Calculated properties

With DFT-r2SCAN, we obtain for the Ir-Ni-Ru compound Ir6NiRu (Cmmm) a density of states within about 0.4 eV of the Fermi level of 1.062 states/eV per atom and an energy of mixing from Ir3Ni and Ir3Ru in the I4/mmm structure of 12.57 meV/atom.
With DFT-PBEsol, we obtain for a neutral Ru vacancy in Mg-Ru compound Mg3Ru (I4/mmm) (supercell of 32 atoms) a density of states within about 0.4 eV of the Fermi level of 0.534 states/eV per atom.
With BLYP, we obtain for I incorporated on the Se sublattice in Bi4SeS (P-3m1) (1 of 6 replaced) a density of states within about 0.4 eV of the Fermi level of 0.461 states/eV per atom.
Calculations on Sn substituting for As in Zr6FeAs2 (P-62m) (1 in 6) with DFT-HSE06 yield a density of states within about 0.4 eV of the Fermi level of 0.691 states/eV per atom.
With GFN1-xTB (tight binding), we obtain for SnGe9 (Imm2) a density of states within about 0.4 eV of the Fermi level of 0.067 states/eV per atom.
Calculations on La2IrGe3 (P6/mmm) with r2SCAN-L yield a density of states within about 0.4 eV of the Fermi level of 0.432 states/eV per atom.
With DFT-PBEsol, we obtain for the Fe-Pt-Pd compound FePtPd2 (P4/mmm) a density of states within about 0.4 eV of the Fermi level of 1.039 states/eV per atom, a spin polarisation near the Fermi level of -43.28 % and a largest spin moment on one atom of 3.306 μB.
Calculations on W2STe3 (Pm) with rev-vdW-DF2 yield a density of states within about 0.4 eV of the Fermi level of 0.274 states/eV per atom.
With r2SCAN+D3(BJ), we obtain for a neutral W vacancy (next to 4 Ti and 4 W) in Ti-W compound TiW (Pmmn) (supercell of 32 atoms) a density of states within about 0.4 eV of the Fermi level of 1.106 states/eV per atom.
Calculations on As incorporated on the Ge sublattice (next to 2 Ge, 3 Si, 3 Ti and 2 Zr) in ZrTi3Ge3Si5 (P2) (1 of 9 replaced) with DFT-HSE06 yield a density of states within about 0.4 eV of the Fermi level of 0.267 states/eV per atom.
With rev-vdW-DF2, we obtain for the Hf-Zn-Ga compound Hf4ZnGa (P4/mcc) a density of states within about 0.4 eV of the Fermi level of 1.144 states/eV per atom.
With r2SCAN+SOC, we obtain for Y substituting for Pt in Pt (I4/mmm) (1 in 36) a density of states within about 0.4 eV of the Fermi level of 1.268 states/eV per atom.
With DFT-PBEsol, we obtain for a neutral Ge vacancy in HfTiGe (hafnium titanium germanide) (P4/nmm) (supercell of 24 atoms) a density of states within about 0.4 eV of the Fermi level of 0.867 states/eV per atom.
Calculations on a neutral S vacancy (site 2 of 6) in TaW2S6 (tantalum tungsten sulfide) (Cm) (supercell of 27 atoms) with r2SCAN+D3(BJ)-ATM yield a density of states within about 0.4 eV of the Fermi level of 0.301 states/eV per atom.
With DFT-r2SCAN, we obtain for Y substituting for La in CaLaPd5P2 (P4/mmm) (1 in 4) a density of states within about 0.4 eV of the Fermi level of 0.228 states/eV per atom.
Calculations on Bi incorporated on the Ge sublattice (8-fold site) in La2ScRh4Ge3 (lanthanum scandium rhodium germanide) (C222) (1 of 9 replaced) with r2SCAN+D3(BJ) yield a density of states within about 0.4 eV of the Fermi level of 0.550 states/eV per atom.